Q: What does scalar-relativistic r²SCAN give for an isolated pair of neutral Ba and W atoms (lowest electronic state found, classical scattering by the repulsive part of the potential, W striking Ba at rest, by laboratory energy) (remark: not checked against measurements)?
A: The nuclear stopping cross section (at 234 eV) is 657 eV Å², the nuclear stopping cross section (at 702 eV) is 1290 eV Å², the nuclear stopping cross section (at 2339 eV) is 2490 eV Å² and the nuclear stopping cross section (at 7016 eV) is 4200 eV Å².

Q: What does scalar-relativistic r²SCAN give for a free pair of neutral beryllium and sulfur atoms (S → Be (at rest), vs. E_lab, classical scattering on the repulsive part of V(r), lowest state found) (remark: not checked against measurements)?
A: The nuclear stopping cross section (at 456 eV) is 261 eV Å², the nuclear stopping cross section (at 1367 eV) is 370 eV Å², the nuclear stopping cross section (at 4557 eV) is 486 eV Å² and the nuclear stopping cross section (at 13672 eV) is 485 eV Å².

Task: estimate the scalar-relativistic r²SCAN result for a free pair of neutral nickel and selenium atoms (Ni → Se (at rest), vs. E_lab, classical scattering on the repulsive part of V(r), lowest state found) (remark: not checked against measurements).
Answer: nuclear stopping cross section (at 174 eV) 305 eV Å², nuclear stopping cross section (at 523 eV) 590 eV Å², nuclear stopping cross section (at 1743 eV) 1080 eV Å² and nuclear stopping cross section (at 5230 eV) 1650 eV Å²

Task: estimate the scalar-relativistic r²SCAN result for a free pair of neutral potassium and tungsten atoms (K → W (at rest), vs. E_lab, classical scattering on the repulsive part of V(r), lowest state found) (remark: not checked against measurements).
Answer: nuclear stopping cross section (at 121 eV) 151 eV Å², nuclear stopping cross section (at 364 eV) 278 eV Å², nuclear stopping cross section (at 1213 eV) 503 eV Å² and nuclear stopping cross section (at 3638 eV) 783 eV Å²

Task: estimate the scalar-relativistic r²SCAN result for a free pair of neutral indium and bismuth atoms (Bi → In (at rest), vs. E_lab, classical scattering on the repulsive part of V(r), lowest state found) (remark: not checked against measurements).
Answer: nuclear stopping cross section (at 282 eV) 760 eV Å², nuclear stopping cross section (at 846 eV) 1520 eV Å², nuclear stopping cross section (at 2820 eV) 2960 eV Å² and nuclear stopping cross section (at 8460 eV) 4970 eV Å²

Q: What does scalar-relativistic r²SCAN give for a free pair of neutral phosphorus and osmium atoms (P → Os (at rest), vs. E_lab, classical scattering on the repulsive part of V(r), lowest state found) (remark: not checked against measurements)?
A: The nuclear stopping cross section (at 116 eV) is 110 eV Å², the nuclear stopping cross section (at 349 eV) is 208 eV Å², the nuclear stopping cross section (at 1163 eV) is 369 eV Å² and the nuclear stopping cross section (at 3488 eV) is 566 eV Å².

Q: What does scalar-relativistic r²SCAN give for an isolated pair of neutral Sr and Pt atoms (lowest electronic state found, classical scattering by the repulsive part of the potential, Sr striking Pt at rest, by laboratory energy) (remark: not checked against measurements)?
A: The nuclear stopping cross section (at 145 eV) is 308 eV Å², the nuclear stopping cross section (at 435 eV) is 616 eV Å², the nuclear stopping cross section (at 1449 eV) is 1200 eV Å² and the nuclear stopping cross section (at 4347 eV) is 1980 eV Å².

Task: estimate the scalar-relativistic r²SCAN result for a free pair of neutral oxygen and iodine atoms (I → O (at rest), vs. E_lab, classical scattering on the repulsive part of V(r), lowest state found) (remark: not checked against measurements).
Answer: nuclear stopping cross section (at 893 eV) 564 eV Å², nuclear stopping cross section (at 2680 eV) 1010 eV Å², nuclear stopping cross section (at 8932 eV) 1630 eV Å² and nuclear stopping cross section (at 26796 eV) 2240 eV Å²

Q: What does scalar-relativistic r²SCAN give for a free pair of neutral oxygen and arsenic atoms (As → O (at rest), vs. E_lab, classical scattering on the repulsive part of V(r), lowest state found) (remark: not checked against measurements)?
A: The nuclear stopping cross section (at 568 eV) is 406 eV Å², the nuclear stopping cross section (at 1705 eV) is 720 eV Å², the nuclear stopping cross section (at 5683 eV) is 1120 eV Å² and the nuclear stopping cross section (at 17049 eV) is 1500 eV Å².

Task: estimate the scalar-relativistic r²SCAN result for a free pair of neutral hydrogen and mercury atoms (H → Hg (at rest), vs. E_lab, classical scattering on the repulsive part of V(r), lowest state found) (remark: not checked against measurements).
Answer: nuclear stopping cross section (at 101 eV) 1.23 eV Å², nuclear stopping cross section (at 302 eV) 1.84 eV Å², nuclear stopping cross section (at 1005 eV) 2.39 eV Å² and nuclear stopping cross section (at 3015 eV) 2.63 eV Å²

Task: estimate the scalar-relativistic r²SCAN result for an isolated pair of neutral Ge and W atoms (lowest electronic state found, classical scattering by the repulsive part of the potential, Ge striking W at rest, by laboratory energy) (remark: not checked against measurements).
Answer: nuclear stopping cross section (at 140 eV) 260 eV Å², nuclear stopping cross section (at 419 eV) 499 eV Å², nuclear stopping cross section (at 1395 eV) 943 eV Å² and nuclear stopping cross section (at 4185 eV) 1590 eV Å²

Task: estimate the scalar-relativistic r²SCAN result for a free pair of neutral yttrium and barium atoms (Y → Ba (at rest), vs. E_lab, classical scattering on the repulsive part of V(r), lowest state found) (remark: not checked against measurements).
Answer: nuclear stopping cross section (at 165 eV) 465 eV Å², nuclear stopping cross section (at 494 eV) 855 eV Å², nuclear stopping cross section (at 1647 eV) 1510 eV Å² and nuclear stopping cross section (at 4942 eV) 2420 eV Å²

Q: What does scalar-relativistic r²SCAN give for a free pair of neutral carbon and aluminum atoms (C → Al (at rest), vs. E_lab, classical scattering on the repulsive part of V(r), lowest state found) (remark: not checked against measurements)?
A: The nuclear stopping cross section (at 145 eV) is 108 eV Å², the nuclear stopping cross section (at 434 eV) is 160 eV Å², the nuclear stopping cross section (at 1445 eV) is 221 eV Å² and the nuclear stopping cross section (at 4335 eV) is 233 eV Å².

Task: estimate the scalar-relativistic r²SCAN result for a free pair of neutral copper and arsenic atoms (As → Cu (at rest), vs. E_lab, classical scattering on the repulsive part of V(r), lowest state found) (remark: not checked against measurements).
Answer: nuclear stopping cross section (at 218 eV) 388 eV Å², nuclear stopping cross section (at 654 eV) 750 eV Å², nuclear stopping cross section (at 2179 eV) 1370 eV Å² and nuclear stopping cross section (at 6537 eV) 2100 eV Å²

Task: estimate the scalar-relativistic r²SCAN result for an isolated pair of neutral Rb and Lu atoms (lowest electronic state found, classical scattering by the repulsive part of the potential, Lu striking Rb at rest, by laboratory energy) (remark: not checked against measurements).
Answer: nuclear stopping cross section (at 305 eV) 688 eV Å², nuclear stopping cross section (at 914 eV) 1290 eV Å², nuclear stopping cross section (at 3047 eV) 2390 eV Å² and nuclear stopping cross section (at 9141 eV) 3990 eV Å²

Q: What does scalar-relativistic r²SCAN give for an isolated pair of neutral Na and Re atoms (lowest electronic state found, classical scattering by the repulsive part of the potential, Re striking Na at rest, by laboratory energy) (remark: not checked against measurements)?
A: The nuclear stopping cross section (at 910 eV) is 646 eV Å², the nuclear stopping cross section (at 2730 eV) is 1140 eV Å², the nuclear stopping cross section (at 9100 eV) is 1960 eV Å² and the nuclear stopping cross section (at 27299 eV) is 2950 eV Å².

Task: estimate the scalar-relativistic r²SCAN result for a free pair of neutral chlorine and barium atoms (Cl → Ba (at rest), vs. E_lab, classical scattering on the repulsive part of V(r), lowest state found) (remark: not checked against measurements).
Answer: nuclear stopping cross section (at 126 eV) 201 eV Å², nuclear stopping cross section (at 377 eV) 356 eV Å², nuclear stopping cross section (at 1258 eV) 577 eV Å² and nuclear stopping cross section (at 3774 eV) 837 eV Å²

Q: What does scalar-relativistic r²SCAN give for a free pair of neutral sulfur and iron atoms (S → Fe (at rest), vs. E_lab, classical scattering on the repulsive part of V(r), lowest state found) (remark: not checked against measurements)?
A: The nuclear stopping cross section (at 157 eV) is 211 eV Å², the nuclear stopping cross section (at 472 eV) is 388 eV Å², the nuclear stopping cross section (at 1574 eV) is 657 eV Å² and the nuclear stopping cross section (at 4722 eV) is 918 eV Å².

Q: What does scalar-relativistic r²SCAN give for an isolated pair of neutral Be and Al atoms (lowest electronic state found, classical scattering by the repulsive part of the potential, Be striking Al at rest, by laboratory energy) (remark: not checked against measurements)?
A: The nuclear stopping cross section (at 133 eV) is 77.3 eV Å², the nuclear stopping cross section (at 400 eV) is 110 eV Å², the nuclear stopping cross section (at 1334 eV) is 133 eV Å² and the nuclear stopping cross section (at 4002 eV) is 125 eV Å².

Task: estimate the scalar-relativistic r²SCAN result for a free pair of neutral technetium and tellurium atoms (Te → Tc (at rest), vs. E_lab, classical scattering on the repulsive part of V(r), lowest state found) (remark: not checked against measurements).
Answer: nuclear stopping cross section (at 230 eV) 619 eV Å², nuclear stopping cross section (at 691 eV) 1180 eV Å², nuclear stopping cross section (at 2303 eV) 2180 eV Å² and nuclear stopping cross section (at 6910 eV) 3560 eV Å²

Task: estimate the scalar-relativistic r²SCAN result for a free pair of neutral nitrogen and bromine atoms (N → Br (at rest), vs. E_lab, classical scattering on the repulsive part of V(r), lowest state found) (remark: not checked against measurements).
Answer: nuclear stopping cross section (at 118 eV) 75.1 eV Å², nuclear stopping cross section (at 353 eV) 131 eV Å², nuclear stopping cross section (at 1175 eV) 200 eV Å² and nuclear stopping cross section (at 3526 eV) 261 eV Å²

Q: What does scalar-relativistic r²SCAN give for a free pair of neutral boron and carbon atoms (B → C (at rest), vs. E_lab, classical scattering on the repulsive part of V(r), lowest state found) (remark: not checked against measurements)?
A: The nuclear stopping cross section (at 190 eV) is 99.3 eV Å², the nuclear stopping cross section (at 570 eV) is 128 eV Å², the nuclear stopping cross section (at 1900 eV) is 147 eV Å² and the nuclear stopping cross section (at 5700 eV) is 133 eV Å².

Q: What does scalar-relativistic r²SCAN give for a free pair of neutral hydrogen and fluorine atoms (F → H (at rest), vs. E_lab, classical scattering on the repulsive part of V(r), lowest state found) (remark: not checked against measurements)?
A: The nuclear stopping cross section (at 1985 eV) is 68.8 eV Å², the nuclear stopping cross section (at 5954 eV) is 88.7 eV Å² and the nuclear stopping cross section (at 19848 eV) is 80.3 eV Å².

Q: What does scalar-relativistic r²SCAN give for an isolated pair of neutral Tl atoms (lowest electronic state found, classical scattering by the repulsive part of the potential, Tl striking Tl at rest, by laboratory energy) (remark: not checked against measurements)?
A: The nuclear stopping cross section (at 200 eV) is 632 eV Å², the nuclear stopping cross section (at 600 eV) is 1270 eV Å², the nuclear stopping cross section (at 2000 eV) is 2480 eV Å² and the nuclear stopping cross section (at 6000 eV) is 4290 eV Å².

Task: estimate the scalar-relativistic r²SCAN result for the Te + Te system (two neutral atoms in free space) (lowest electronic state found, classical scattering by the repulsive part of the potential, Te striking Te at rest, by laboratory energy) (remark: not checked against measurements).
Answer: nuclear stopping cross section (at 200 eV) 595 eV Å², nuclear stopping cross section (at 600 eV) 1140 eV Å², nuclear stopping cross section (at 2000 eV) 2140 eV Å² and nuclear stopping cross section (at 6000 eV) 3420 eV Å²

Q: What does scalar-relativistic r²SCAN give for a free pair of neutral silicon and germanium atoms (Ge → Si (at rest), vs. E_lab, classical scattering on the repulsive part of V(r), lowest state found) (remark: not checked against measurements)?
A: The nuclear stopping cross section (at 359 eV) is 450 eV Å², the nuclear stopping cross section (at 1076 eV) is 791 eV Å², the nuclear stopping cross section (at 3586 eV) is 1360 eV Å² and the nuclear stopping cross section (at 10758 eV) is 1890 eV Å².

Task: estimate the scalar-relativistic r²SCAN result for a free pair of neutral iridium and mercury atoms (Hg → Ir (at rest), vs. E_lab, classical scattering on the repulsive part of V(r), lowest state found) (remark: not checked against measurements).
Answer: nuclear stopping cross section (at 204 eV) 599 eV Å², nuclear stopping cross section (at 613 eV) 1190 eV Å², nuclear stopping cross section (at 2044 eV) 2360 eV Å² and nuclear stopping cross section (at 6131 eV) 4140 eV Å²

Task: estimate the scalar-relativistic r²SCAN result for a free pair of neutral nickel and palladium atoms (Pd → Ni (at rest), vs. E_lab, classical scattering on the repulsive part of V(r), lowest state found) (remark: not checked against measurements).
Answer: nuclear stopping cross section (at 281 eV) 511 eV Å², nuclear stopping cross section (at 844 eV) 972 eV Å², nuclear stopping cross section (at 2813 eV) 1810 eV Å² and nuclear stopping cross section (at 8439 eV) 2970 eV Å²

Task: estimate the scalar-relativistic r²SCAN result for a free pair of neutral argon and calcium atoms (Ar → Ca (at rest), vs. E_lab, classical scattering on the repulsive part of V(r), lowest state found) (remark: not checked against measurements).
Answer: nuclear stopping cross section (at 200 eV) 372 eV Å², nuclear stopping cross section (at 599 eV) 614 eV Å², nuclear stopping cross section (at 1997 eV) 930 eV Å² and nuclear stopping cross section (at 5990 eV) 1210 eV Å²

Task: estimate the scalar-relativistic r²SCAN result for a free pair of neutral carbon and yttrium atoms (Y → C (at rest), vs. E_lab, classical scattering on the repulsive part of V(r), lowest state found) (remark: not checked against measurements).
Answer: nuclear stopping cross section (at 840 eV) 437 eV Å², nuclear stopping cross section (at 2521 eV) 766 eV Å², nuclear stopping cross section (at 8402 eV) 1170 eV Å² and nuclear stopping cross section (at 25206 eV) 1510 eV Å²

Task: estimate the scalar-relativistic r²SCAN result for a free pair of neutral rhenium and bismuth atoms (Bi → Re (at rest), vs. E_lab, classical scattering on the repulsive part of V(r), lowest state found) (remark: not checked against measurements).
Answer: nuclear stopping cross section (at 212 eV) 648 eV Å², nuclear stopping cross section (at 637 eV) 1270 eV Å², nuclear stopping cross section (at 2122 eV) 2490 eV Å² and nuclear stopping cross section (at 6367 eV) 4320 eV Å²

Task: estimate the scalar-relativistic r²SCAN result for a free pair of neutral magnesium and phosphorus atoms (P → Mg (at rest), vs. E_lab, classical scattering on the repulsive part of V(r), lowest state found) (remark: not checked against measurements).
Answer: nuclear stopping cross section (at 227 eV) 292 eV Å², nuclear stopping cross section (at 682 eV) 470 eV Å², nuclear stopping cross section (at 2274 eV) 714 eV Å² and nuclear stopping cross section (at 6823 eV) 842 eV Å²